ZrHfO<sub>4</sub> in Pc, nitrogen dopant on an oxygen site adjacent to an aluminum dopant on a zirconium site, polar orthorhombic phase, Hf and Zr in alternate (001) planes, charge -1, spin 1/2, on the O site with 1 Hf and 2 Zr at a mean 2.11 Å, about C1 symmetry, nucleus: O with 2 Hf at 2.12 to 2.27 Å and 2 Zr at 2.14 to 2.28 Å, 2.91 Å from the atom with the most spin by HSE06 -> a<sub>iso</sub>(¹⁷O) -6.67 MHz, anisotropic ¹⁷O hyperfine coupling constant b (A∥ = a + 2b) -3.00 MHz, nuclear quadrupole coupling constant of ¹⁷O -0.97 MHz, η 0.57, local spin population from Voronoi analysis 0.019 electrons, s-projected spin magnetization within the atom's PAW sphere 0.001 electrons
m-HfO<sub>2</sub>, scandium dopant on a hafnium site adjacent to a carbon dopant on an oxygen site, charge 0, spin 1/2, on the O site with 3 Hf at a mean 2.08 Å, about C1 symmetry, nucleus: O with 4 Hf at 2.16 to 2.24 Å, 2.64 Å from the atom with the most spin by HSE06 -> a<sub>iso</sub>(¹⁷O) -14.1 MHz, anisotropic ¹⁷O hyperfine coupling constant b (A∥ = a + 2b) -4.77 MHz, nuclear quadrupole coupling constant of ¹⁷O -0.95 MHz, η 0.68, local spin population from Voronoi analysis 0.030 electrons, s-projected spin magnetization within the atom's PAW sphere 0.002 electrons
alpha-Al2O3 in R-3c, vanadium (V, which isn't a vacancy) on Al's site, charge 0, spin 1, about C3 symmetry, nucleus: O with 3 Al at 1.85 to 1.99 Å and 1 V at 2.03 Å, 2.03 Å from the atom with the most spin, mean of 3 alike by HSE06 -> a<sub>iso</sub>(¹⁷O) 0.31 MHz, anisotropic ¹⁷O hyperfine coupling constant b (A∥ = a + 2b) 0.83 MHz, nuclear quadrupole coupling constant of ¹⁷O 2.49 MHz, η 0.37, local spin population from Voronoi analysis 0.014 electrons, integrated p spin density inside the atomic PAW sphere -0.002 electrons
rock-salt MgO, nitrogen dopant on an oxygen site adjacent to a fluorine dopant on an oxygen site, charge +1, spin 1/2, about C2 symmetry, nucleus: O with 6 Mg at 2.08 to 2.14 Å, 2.96 Å from the atom with the most spin, mean of 2 alike by DD-PBE0 on HSE06 geometries -> a<sub>iso</sub>(¹⁷O) -0.83 MHz, anisotropic ¹⁷O hyperfine coupling constant b (A∥ = a + 2b) -1.49 MHz, nuclear quadrupole coupling constant of ¹⁷O 0.38 MHz, local spin population from Voronoi analysis 0.006 electrons
baddeleyite (ZrO<sub>2</sub>), nitrogen dopant on an oxygen site adjacent to a gallium dopant on a zirconium site, charge +3, spin 1/2, on the O site with 3 Zr at a mean 2.09 Å, about C1 symmetry, nucleus: O with 1 N at 1.29 Å and 2 Zr at 2.18 to 2.43 Å, 1.29 Å from the atom with the most spin by DD-PBE0 on HSE06 geometries -> a<sub>iso</sub>(¹⁷O) -21.5 MHz, anisotropic ¹⁷O hyperfine coupling constant b (A∥ = a + 2b) -43.2 MHz, nuclear quadrupole coupling constant of ¹⁷O -11.5 MHz, local spin population from Voronoi analysis 0.244 electrons
alpha-quartz SiO<sub>2</sub>, tin dopant on a silicon site adjacent to an aluminum dopant on a silicon site, charge +1, spin 1, about C1 symmetry, nucleus: O with 1 Si at 1.68 Å and 1 Al at 1.79 Å, 2.76 Å from the atom with the most spin by PBEsol on HSE06 geometries (remark: HSE06, which gave the structure, may spread the hole too far) -> a<sub>iso</sub>(¹⁷O) -7.96 MHz, anisotropic ¹⁷O hyperfine coupling constant b (A∥ = a + 2b) -33.4 MHz, nuclear quadrupole coupling constant of ¹⁷O -5.67 MHz, local spin population from Voronoi analysis 0.454 electrons
rutile GeO2 in P42/mnm, Al on Ge's site next to Al on Ge's site, charge -1, spin 1/2, about Cs symmetry, nucleus: O with 2 Ge at 1.85 to 1.87 Å and 1 Al at 1.91 Å, 2.67 Å from the atom with the most spin, mean of 2 alike by HSE06 -> a<sub>iso</sub>(¹⁷O) -5.21 MHz, anisotropic ¹⁷O hyperfine coupling constant b (A∥ = a + 2b) -4.91 MHz, nuclear quadrupole coupling constant of ¹⁷O 6.90 MHz, η 0.36, local spin population from Voronoi analysis 0.025 electrons, s-projected spin magnetization within the atom's PAW sphere 0.001 electrons
β-Ga2O3 in C2/m, Cd on Ga's site, charge 0, spin 1/2, on the Ga site with 6 O at a mean 2.00 Å, about C1 symmetry, nucleus: O with 2 Ga at 1.88 to 2.02 Å and 1 Cd at 2.17 Å, with the most spin by PBEsol on HSE06 geometries -> a<sub>iso</sub>(¹⁷O) -18.5 MHz, anisotropic ¹⁷O hyperfine coupling constant b (A∥ = a + 2b) -50.2 MHz, nuclear quadrupole coupling constant of ¹⁷O -5.19 MHz, local spin population from Voronoi analysis 0.326 electrons